CuRuCaSi₂, (100)-oriented slab, about 8 Å thick by DFT-LDA => electron work function 4.15 eV